Within r²SCAN, 8-MnP4 (C2/c) is found to have a hole mass (along a) of 1.2 m_e, a hole mass (along b) of 2.1 m_e and a hole mass (normal to the ab plane) of 33 m_e.

Within r2SCAN+rVV10, SnSb$_{4}$Se$_{7}$ (P$\bar{3}$m1) is found to have a field gradient Vzz (Sn) of -0.52 ×10²¹ V/m² and a field gradient's asymmetry (Sn) of 0.00.

Within HSE06, Ti2PdSi2 (C2/m) is found to have a calculated band gap of 0.00 eV.

CrV5(PO4)6 (P1) was studied in r2SCAN+U, where its electrons per atom (filled shells, O 2p) equals 5.0 and its band centre from the valence band top (filled shells, O 2p) equals -4.75 eV.

SrY2In2 (P4/mbm) was studied in r²SCAN, where its mean Bader charge (Sr) equals 1.21 e, its mean Bader charge (Y) equals 1.30 e and its mean Bader charge (In) equals -1.90 e.

MgPt$_{2}$Al$_{9}$ (I4$_{1}$/amd) was studied in r²SCAN, where its electrons per atom (filled shells, Pt 5d) equals 9.0, its band centre from the Fermi level (filled shells, Pt 5d) equals -5.01 eV, its electrons per atom (filled shells, Al 3p) equals 2.3 and its band centre from the Fermi level (filled shells, Al 3p) equals -4.48 eV.

Within r²SCAN, LaMnAl11 (C2/m) is found to have a log moment slope with log volume of 1.62 and a hydrostatic bulk modulus of 82.1 GPa.

RbCr$_{5}$S$_{8}$ (C2/m) was studied in r²SCAN, where its field gradient Vzz (Rb) equals 5.54 ×10²¹ V/m², its field gradient's asymmetry (Rb) equals 0.63, its quadrupole coupling size (Rb) equals 17.9 MHz and its highest NQR line (Rb) equals 9.51 MHz.

Hf$_{2}$TiIr$_{3}$ (Immm) was studied in r²SCAN, where its interband ε2 (0.5 eV) equals 29, its interband ε2 (0.75 eV) equals 37, its interband ε2 (1 eV) equals 29, its interband ε2 (1.25 eV) equals 27, its interband ε2 (1.5 eV) equals 23 and its interband ε2 (2 eV) equals 21.

ZrNi2 (Cmcm) was studied in r²SCAN, where its absorption of a small sphere in water (400 to 700 nm) equals 14 μm²/μm³ and its absorption of a small sphere in water (700 to 1350 nm) equals 3.9 μm²/μm³.

RuRhGaSn (F-43m) was studied in r²SCAN, where its mean Bader charge (Ru) equals -0.61 e, its mean Bader charge (Rh) equals -0.69 e, its mean Bader charge (Ga) equals 0.55 e and its mean Bader charge (Sn) equals 0.75 e.

Within r²SCAN, Au$_{6}$Zn$_{2}$Ge (C2/m) is found to have an interband ε2 (3 eV) of 8.0 and an interband ε2 (5 eV) of 4.8.

Within r²SCAN, Pt$_{2}$AuZn$_{6}$ (C2/m) is found to have an elastic constant (C44) of 76.7 GPa, an elastic constant (C55) of 36.7 GPa, an elastic constant (C66) of 64.3 GPa, an elastic constant (C15) of 7.4 GPa, an elastic constant (C25) of 1.9 GPa and an elastic constant (C35) of -5.6 GPa.

CsAg2AtCl2 (P21/m) was studied in r2SCAN+rVV10, where its formation energy equals -1.06 eV per atom.

Within r²SCAN, MgRh2Ga3 (Cmmm) is found to have a width of hyperbolic range of 0.00 eV and a mean interband ε2 from 800 to 2500 nm of 16.

Within r²SCAN, ScIrPdAl (F$\bar{4}$3m) is found to have a wavelength (dip in reflectance) of 460 nm and a reflectance (dip in reflectance) of 33 %.

Within r²SCAN, Ti$_{3}$Nb$_{2}$In$_{3}$ (Immm) is found to have a mean Bader charge (Ti) of 0.88 e, a mean Bader charge (Nb) of 0.06 e and a mean Bader charge (In) of -0.92 e.

BiCuPtSe$_{3}$ (P2$_{1}$2$_{1}$2$_{1}$) was studied in r²SCAN, where its electron effective mass equals 0.37 electron masses.

La4Sn2N (I4/mmm) was studied in r²SCAN, where its unscreened plasma energy of free electrons equals 2.27 eV, its lowest plasmon equals 11.59 eV, its sunlight absorbed by an opaque piece equals 57 %, its daylight through a 10 nm film equals 37 %, its width of hyperbolic range equals 0.00 eV and its mean interband ε2 from 800 to 2500 nm equals 16.

Within r²SCAN, Ca$_{5}$Ag$_{2}$Al (I4/mcm) is found to have a nearest neighbours (Ag–Ag) of 2.80 Å, a nearest neighbours (Ca–Ag) of 3.17 Å and a nearest neighbours (Ca–Al) of 3.36 Å.

RaZnPH (P3m1) was studied in r²SCAN, where its electrons per atom (filled shells, Zn 3d) equals 10, its band centre from the valence band top (filled shells, Zn 3d) equals -6.48 eV, its electrons per atom (filled shells, P 3p) equals 4.8, its band centre from the valence band top (filled shells, P 3p) equals -1.39 eV, its electrons per atom (filled shells, H 1s) equals 1.7 and its band centre from the valence band top (filled shells, H 1s) equals -3.34 eV.

Hf$_{3}$PTe$_{3}$ (I4$_{1}$32) was studied in r²SCAN, where its electrons per atom (filled shells, Te 5p) equals 4.4 and its band centre from the Fermi level (filled shells, Te 5p) equals -3.36 eV.

Within r2SCAN+rVV10 shifted to the HSE06 gap, Cs$_{4}$La$_{3}$PuTe$_{8}$ (R$\bar{3}$m) is found to have a refractive index at 589 nm (across c) of 2.62 and a refractive index at 589 nm (along c) of 2.40.

TiNb$_{2}$AlB$_{8}$ (P6/mmm) was studied in r²SCAN, where its shear modulus equals 192 GPa, its Young's modulus equals 460 GPa, its Poisson ratio equals 0.20, its density equals 5.41 g/cm³, its hydrostatic bulk modulus equals 248 GPa and its universal anisotropy index equals 0.54.